Crystal	System	Method	Spin multiplicity of the ground state
gaseous InMe(nBu)⁻	anion of: butyl(methyl)indium	ωB97M-V//ωB97X-D3(BJ)	1